First-principles data

We ran ωB97X-D3(BJ) on the gas-phase reaction Al(CH3)3 + Si(OCH3)(OSiH3)3 → Al(OSi(OSiH3)3)(CH3)2 + C2H6 (second reactant: a molecular model of a methoxy group; surface modeled: silica) and found that its d(C–C) of the new bond in the second product is 1.53 Å, its Mayer bond order (MBO) of the C–C bond formed in the second product is 1.09 and its partial atomic charge (Hirshfeld) of the reaction-center C in product 2 is -0.12 e. When gaseous CHF2CH2⁻ (singlet, in loosely held pieces, anion of: 2,2-difluoroethyl radical) is calculated with ωB97X-D3(BJ), the interatomic distance d(C-C) is 1.326 Å, the C-H distance (min.) is 1.083 Å and the C-F distance (min.) is 1.374 Å. When gaseous [CH3][N]1[SiH]2[N]([CH3])[C]12[CH3] is calculated with PBE0-D3(BJ), the C-C distance is 1.48 Å. When gaseous CH2FCH2 (name: 2-fluoroethyl radical) is calculated with ωB97X-D3(BJ), the interatomic distance d(C-C) is 1.478 Å, the shortest C–H bond distance is 1.082 Å, the r_max(C–H) is 1.101 Å and the C-F bond distance is 1.395 Å.